Task: estimate the PBE result for rhombohedral ZnIrAs2 [R3m, No. 160].
Answer: N(E) within ~0.2 eV of EF 0.427 states/eV per atom and average Fermi velocity 5.621 10⁵ m/s

Task: estimate the PBEsol result for TaCuBr2F [P2/m] (on the lattice of VCuBr2F) (remark: doubtful: a missing or small moment may come from starting with too little spin, or none).
Answer: N(E) within ~0.2 eV of EF 0.885 states/eV per atom

Q: What does LDA give for tetragonal NaSr2CBr [P4mm, No. 99] (uniaxial strain ∥ [100]: +1.5%)?
A: The N(E) within ~0.2 eV of EF is 0.339 states/eV per atom.

Task: estimate the LDA result for Li2AsCl [P-6m2] (at 4 GPa) (remark: doubtful).
Answer: N(E) within ~0.2 eV of EF 0.091 states/eV per atom

Q: What does PBE give for trigonal RuCo2Si6 [P-3m1, No. 164] (uniaxial strain ∥ [0001]: +1.5%)?
A: The N(E) within ~0.2 eV of EF is 0.347 states/eV per atom.

Q: What does PBEsol give for orthorhombic Nb2VRu3Si3 [Amm2, No. 38]?
A: The N(E) within ~0.2 eV of EF is 0.819 states/eV per atom.

Q: What does PBEsol give for cubic Pt3Au [Pm-3m, No. 221]?
A: The N(E) within ~0.2 eV of EF is 1.043 states/eV per atom and the average Fermi velocity is 4.055 10⁵ m/s.

Task: estimate the r2SCAN result for MnFePt2 [I-4m2] (remark: not the ground state).
Answer: N(E) within ~0.2 eV of EF 0.438 states/eV per atom, average Fermi velocity 4.847 10⁵ m/s, spin polarization ratio near the Fermi energy -30.04 % and maximum spin magnetic moment on a single atom 3.948 Bohr magnetons